Simulation summary

We ran PBE+D3 on ordered AlP₀.₂As₀.₈ [R3m] and found that its harmonic average of the effective mass of holes over crystal directions is 0.256 m0. When In4AlP2As3 [I-4m2] is calculated with vdW-DF-cx, the harmonic average of the effective mass of holes over crystal directions is 0.096 m0. When Sc3Al2N5 [C2/m] is calculated with r²SCAN, the harmonic average of the effective mass of holes over crystal directions is 0.435 m0. When ordered Ga₀.₇₅Al₀.₂₅N [Cm] is calculated with r²SCAN, the harmonic average of the effective mass of holes over crystal directions is 0.605 m0. We ran PBE on ordered NaO₃I₀.₇₅Br₀.₂₅ [R3] (remark: doubtful) and found that its harmonic average of the effective mass of holes over crystal directions is 2.694 m0. When SnTiCaSrO₆ [Pmmm] is calculated with PBEsol, the harmonic average of the effective mass of holes over crystal directions is 1.101 m0 and the largest normal-mode wavenumber at the simulation cell's Brillouin-zone center is 819.7 cm⁻¹. When GaB₃As₄ [P4̄3m] is calculated with mBJ, the harmonic average of the effective mass of holes over crystal directions is 0.232 m0. We ran LDA on ZrSn3S8 [P2/m] and found that its harmonic average of the effective mass of holes over crystal directions is 0.524 m0. When ordered Cs₀.₅Li₀.₅AuS [C2/m] is calculated with rev-vdW-DF2, the harmonic average of the effective mass of holes over crystal directions is 1.058 m0. When InScO₃ [R3c] is calculated with PBE, the harmonic average of the effective mass of holes over crystal directions is 1.805 m0, the G_H is 67.74 GPa, the E_Hill is 178.2 GPa, the largest normal-mode wavenumber at the simulation cell's Brillouin-zone center is 606.1 cm⁻¹, the ΔH_mix relative to In₂O₃ (R3̄c) and Sc₂O₃ (R3̄c) is 20.47 meV per atom and the Voigt-Reuss-Hill Poisson ratio ν_VRH is 0.316. When ordered Mg₀.₇₅Cd₀.₂₅S [Pm3̄m] is calculated with r²SCAN (remark: doubtful), the harmonic average of the effective mass of holes over crystal directions is 0.386 m0. We ran PBEsol on TiZn₄SiO₈ [F4̄3m] and found that its harmonic average of the effective mass of holes over crystal directions is 1.200 m0, its G_H is 60.14 GPa, its E_Hill is 163.0 GPa, its elastic tensor component C11 is 246.8 GPa, its elastic tensor component C12 is 158.3 GPa and its elastic tensor component C44 is 73.90 GPa. We ran LDA on ordered Ga₀.₇₅Al₀.₂₅Sb [Amm2] (remark: doubtful: the gap is so narrow that the bands may be inverted) and found that its harmonic average of the effective mass of holes over crystal directions is 0.048 m0. We ran PBEsol+D3(BJ) on As4S3Se3 [Cm] and found that its harmonic average of the effective mass of holes over crystal directions is 0.345 m0. When Sb4Se3Te3 [Pm] is calculated with r2SCAN+D3(BJ), the harmonic average of the effective mass of holes over crystal directions is 0.669 m0. When AlScBaB₂O₇ [R3] is calculated with PBE (remark: doubtful), the harmonic average of the effective mass of holes over crystal directions is 8.457 m0. We ran PBE on ordered Ag₅PS₄I₀.₅Cl₁.₅ [Cm] (remark: doubtful) and found that its harmonic average of the effective mass of holes over crystal directions is 2.169 m0. When SnPS3 [R-3] is calculated with r2SCAN+rVV10 (remark: doubtful: differences from other cells or methods may come from unequal k-meshes, smearings or other settings), the harmonic average of the effective mass of holes over crystal directions is 0.681 m0. We ran PBEsol on ordered Cs₀.₅K₀.₅Cl [Cmcm] and found that its harmonic average of the effective mass of holes over crystal directions is 2.217 m0. We ran r²SCAN on LuLa₃O₆ [Cm] (remark: doubtful) and found that its harmonic average of the effective mass of holes over crystal directions is 2.807 m0. We ran RPBE on In₂PBr [Pmn2₁] and found that its harmonic average of the effective mass of holes over crystal directions is 0.421 m0. When a 2D sheet of ordered ZrS₀.₅Se₁.₅ [Cm] (layer count 3) is calculated with rev-vdW-DF2, the harmonic average of the effective mass of holes over crystal directions is 0.192 m0. When a 2D sheet of ordered In₀.₅Ga₀.₅S [R3m] (1 monolayer) is calculated with LDA, the harmonic average of the effective mass of holes over crystal directions is 3.148 m0. We ran r2SCAN+D3(BJ) on ordered AlP₀.₂₅As₀.₅Sb₀.₂₅ [P3m1] and found that its harmonic average of the effective mass of holes over crystal directions is 0.289 m0.